Compound & Space group & Case & Functional & Remark & Surface energy γ [J m-2] \\
\hline
BaScAs & P4/nmm & (101) surface, 15.9 Å film & r²SCAN+SOC & doubtful: it includes the strain energy of another functional's geometry & 0.9 \\
Ba$_{2}$HgAsBi(110) & No. 36 & film thickness 9.2 Å & DFT (PBEsol) & - & 0.6 \\
Al$_{2}$InPd$_{8}$(100) & No. 12 & film thickness 6.4 Å & HSE06 hybrid DFT & doubtful: it includes the strain energy of another functional's geometry & 1.6 \\
Fr2TeS2 & Cmc21 & (110) surface, 12.8 Å film & PET-MAD-S 1.6 (machine-learned potential) & - & 0.2 \\
BaNd$_{2}$CoO$_{5}$(100) surface & Immm & d$_{slab}$ = 3.7 Å & rigid-ion Morse (force field) & - & 1.2 \\
La6RhSn2 & P-62m & (10-10) surface, 22.0 Å film & BLYP & doubtful: it includes the strain energy of another functional's geometry & 0.6 \\
Mo$_{6}$Ta(10$\bar{1}$1) & No. 166 & film thickness 7.6 Å & EAM (force field) & - & 2.7 \\
Co$_{3}$Ta(0001) & No. 194 & film thickness 10.3 Å & HSE03 & doubtful: it includes the strain energy of another functional's geometry & 0.6 \\
BaCs$_{2}$I$_{4}$(001) & No. 12 & film thickness 9.3 Å & PET-MAD-S 1.6 (machine-learned potential) & - & 0.1 \\
InCdAgS$_{3}$(010) & No. 8 & film thickness 8.1 Å & r2SCAN meta-GGA & - & 0.4 \\
BiAsSe(110) & No. 62 & film thickness 5.2 Å & HSE06 hybrid DFT & doubtful: it includes the strain energy of another functional's geometry & 0.2 \\
YScPd4Sn2 & R-3m & (11-20) surface, 6.9 Å film & OFR2 & doubtful: it includes the strain energy of another functional's geometry & 1.2 \\
AlCu$_{8}$(110) & No. 139 & film thickness 10.8 Å & DFT-LDA & doubtful: it includes the strain energy of another functional's geometry & 2.0 \\
baryte (BaSO$_{4}$) & - & (001) slab, film thickness 10.7 Å & MACE-MPA-0 (machine-learned potential) & - & 0.4 \\
CuPdHf(110) & No. 123 & film thickness 4.7 Å & r2SCAN meta-GGA & - & 1.7 \\
Zn$_{4}$Ca$_{5}$Sr(110) & No. 123 & film thickness 10.4 Å & r2SCAN meta-GGA & - & 0.6 \\
ScGeSe & P4/nmm & (100) surface, 9.2 Å film & DFT (PBEsol) & - & 1.2 \\
Au$_{6}$PdMg(100) & No. 139 & film thickness 4.0 Å & r2SCAN meta-GGA & - & 1.2 \\
Sc5Ru4Rh & P4/mmm & (110) surface, 6.7 Å film & DFT (PBEsol) & - & 2.1 \\
SnBaS$_{3}$(010) & No. 62 & film thickness 7.9 Å & r²SCAN+D3(BJ) & - & 0.6 \\
Zr8Si & I4/mmm & (001) surface, 4.2 Å film & PET-OMat-S (machine-learned potential) & - & 1.2 \\
MnCu2Zn6 & C2/m & (010) surface, 5.7 Å film & vdW-DF-cx & not the ground state; doubtful: it includes the strain energy of another functional's geometry & 1.9 \\
Rb$_{2}$Cs$_{2}$OAt$_{2}$(100) & No. 139 & film thickness 8.5 Å & r2SCAN meta-GGA & - & 0.2 \\
BeAs$_{2}$(001) & No. 14 & film thickness 11.0 Å & PET-OMat-S (machine-learned potential) & - & 0.8 \\
AlIrTh(10$\bar{1}$0) & No. 189 & film thickness 18.5 Å & DFT (PBEsol) & - & 1.7 \\
Zn$_{2}$Cd$_{3}$SeTe$_{4}$(010) & No. 44 & film thickness 8.8 Å & HSE06 hybrid DFT & - & 0.3 \\
Au$_{2}$PtY(100) & No. 139 & film thickness 6.1 Å & SevenNet-0 (machine-learned potential) & - & 1.1 \\
U2AsN2 & P-3m1 & (11-20) surface, 7.6 Å film & MACE-MPA-0 (machine-learned potential) & - & 1.3 \\
GaCd$_{2}$AgSe$_{4}$(100) & No. 121 & film thickness 15.0 Å & HSE06 hybrid DFT & - & 0.5 \\
rock-salt SrPo(001) & - & film thickness 10.1 Å & DFT (PBEsol) & - & 0.3 \\
AlTa$_{4}$Ge(100) & No. 97 & film thickness 12.5 Å & rev-vdW-DF2 & doubtful: it includes the strain energy of another functional's geometry & 2.8 \\
Al$_{5}$Ti$_{2}$(100) & No. 12 & film thickness 17.0 Å & r2SCAN meta-GGA & - & 2.0 \\